Task: estimate the r2SCAN+rVV10 result for monoclinic K2TlGaCl4 in No. 10.
Answer: electron effective mass along the b axis 0.46 m_0, effective mass of electrons at an angle of 2° to the crystallographic c axis 0.48 m_0 and conduction-band effective mass 2° off the bc-plane normal 0.82 m_0

Q: What does r2SCAN give for monoclinic SrMoO4 in No. 12?
A: The electron effective mass along the b axis is 2.0 m_0, the effective mass of electrons in the [10−1] direction is 2.3 m_0 and the effective mass of electrons at an angle of 21° to [101] is 2.6 m_0.

Task: estimate the r2SCAN result for rhombohedral K4Tl3ScO8 in No. 166.
Answer: me* (∥ ab) 0.31 m_0 and me* along c 0.50 m_0

Q: What does r2SCAN give for CsNa3U4Mo2O20 in P-1?
A: The effective electron mass along a direction 7° from [010] is 21 m_0.

Q: What does r2SCAN+rVV10 give for Ca5PbBr12 in C2/m?
A: The a-axis electron effective mass is 1.1 m_0, the electron effective mass along the b axis is 1.1 m_0 and the effective electron mass along c* is 8.7 m_0.

Q: What does r2SCAN+U give for TlNi(BO3)2 in R-3?
A: The me* (∥ ab) is 1.4 m_0 and the me* along c is 2.4 m_0.

Q: What does r2SCAN+rVV10 give for Ba2SrBi2 in P-3m1?
A: The me* (∥ ab) is 0.38 m_0 and the me* along c is 0.36 m_0.

Q: What does r2SCAN+U give for monoclinic Mn5CrO8 in No. 12?
A: The electron effective mass along the b axis is 0.92 m_0, the me* along c is 1.5 m_0 and the conduction-band effective mass along the bc-plane normal is 10 m_0.

Task: estimate the r2SCAN+U result for Fe3Am(BO3)4 in C2.
Answer: a-axis electron effective mass 9.1 m_0

Task: estimate the r2SCAN result for AcBi2O4Br in P4/mmm.
Answer: me* (∥ ab) 0.23 m_0 and me* along c 0.69 m_0

Q: What does r2SCAN+rVV10 give for RbCu3Se2 in P-3m1?
A: The me* (∥ ab) is 0.33 m_0 and the me* along c is 1.6 m_0.

Task: estimate the r2SCAN result for β-BaP2O6.
Answer: electron effective mass along the b axis 0.48 m_0, a-axis electron effective mass 0.49 m_0 and me* along c 0.53 m_0